First-principles data

NbNi5Zn2Sb2 (I4/mmm) | r2SCAN | density ρ: 8.52 g/cm3 | signed distance to the hull of all other phases (positive above): 125 meV/atom | cohesive energy per atom: 3.94 eV/atom | electronic DOS g(E_F): 0.39 per eV per atom
YPt8Cu4 (I4/mmm) | r2SCAN | density ρ: 16.11 g/cm3 | signed distance to the hull of all other phases (positive above): 74 meV/atom | cohesive energy per atom: 5.38 eV/atom | electronic DOS g(E_F): 0.95 per eV per atom
As2O5 (C2/c) | r²SCAN+rVV10 | density ρ: 5.06 g/cm3 | signed distance to the hull of all other phases (positive above): 68 meV/atom | cohesive energy per atom: 4.10 eV/atom; vs lab value: As2O5 (P212121): cohesive energy 4.32 eV per atom; As2O5 (phase not stated): density 4.32 g/cm³ (described as amorphous powder)
Pd3CdB (Pm-3m) | r2SCAN | density ρ: 10.04 g/cm3 | cohesive energy per atom: 4.24 eV/atom | electronic DOS g(E_F): 0.585 per eV per atom
Ca5Cd3O8 (R-3m) | r²SCAN+rVV10 | density ρ: 5.20 g/cm3 | signed distance to the hull of all other phases (positive above): 2 meV/atom | cohesive energy per atom: 4.92 eV/atom
ordered Sr0.5Ca0.5UO4 (C2/m) | r2SCAN | density ρ: 7.65 g/cm3 | signed distance to the hull of all other phases (positive above): 4 meV/atom | cohesive energy per atom: 6.59 eV/atom
GaZr2SbSe2 (P-4m2) | r2SCAN | density ρ: 7.15 g/cm3 | signed distance to the hull of all other phases (positive above): 3 meV/atom | cohesive energy per atom: 4.76 eV/atom | electronic DOS g(E_F): 0.14 per eV per atom
RbZr4Cl5 (P2/c) | r²SCAN+rVV10 | density ρ: 4.18 g/cm3 | signed distance to the hull of all other phases (positive above): 40 meV/atom | cohesive energy per atom: 4.82 eV/atom | electronic DOS g(E_F): 0.11 per eV per atom
Se4S (C2) | r2SCAN | density ρ: 4.00 g/cm3 | signed distance to the hull of all other phases (positive above): 13 meV/atom | cohesive energy per atom: 2.60 eV/atom
ZrPt5Al (C2/m) | r2SCAN | density ρ: 16.54 g/cm3 | signed distance to the hull of all other phases (positive above): 35 meV/atom | cohesive energy per atom: 6.38 eV/atom | electronic DOS g(E_F): 0.26 per eV per atom
NaCu9 (P4/nmm) | r²SCAN+rVV10 | density ρ: 7.13 g/cm3 | signed distance to the hull of all other phases (positive above): 76 meV/atom | cohesive energy per atom: 3.76 eV/atom | electronic DOS g(E_F): 0.32 per eV per atom
MgHfZr2N4 (P6_3/mmc) | r2SCAN | density ρ: 7.88 g/cm3 | signed distance to the hull of all other phases (positive above): 51 meV/atom | cohesive energy per atom: 6.59 eV/atom | electronic DOS g(E_F): 0.11 per eV per atom